DFT results

Calculations on La<sub>2</sub>Rh<sub>2</sub>Cd [P4/mbm] (r2SCAN-relaxed structure) with LAK yield a G/A (ballistic) across (001) of 0.386 ×10¹⁵ S/m², a G/A (ballistic) across (100) of 0.282 ×10¹⁵ S/m², a G/A (ballistic) across (110) of 0.266 ×10¹⁵ S/m², a G/A (ballistic) across (101) of 0.367 ×10¹⁵ S/m² and a G/A (ballistic) across (111) of 0.353 ×10¹⁵ S/m².